DFT results

Calculations on Hf on Mo's site in 2H-MoS2 in P63/mmc with DD-RSH-CAM yield a shortest Hf–S bond length, q = 0 of 2.47 Å, a hafnium displacement from the lattice site in the 0 charge state of 0.01 Å, a shortest Hf–S bond length, q = -1 of 2.47 Å, a hafnium displacement from the lattice site in the -1 charge state of 0.01 Å, a shortest Hf–S bond length, q = -2 of 2.48 Å and a hafnium displacement from the lattice site in the -2 charge state of 0.00 Å.